| Crystal | Symmetry | Functional | Result |
|---|---|---|---|
| boron monoselenide (BSe) | No. 166 | r²SCAN+rVV10 | energy separation between the two highest valence bands 0.99 eV |
| Cu2AgRb3F9 | No. 2 | r²SCAN+U | formation enthalpy -2.28 eV/atom |
| Ga10CoY2 | No. 139 | DFT (r2SCAN) | volume 18.2 Å3/atom |
| DyPdSn | Pnma | DFT (r2SCAN) | average interband contribution to Im(ε) in the 800–2500 nm range 19 |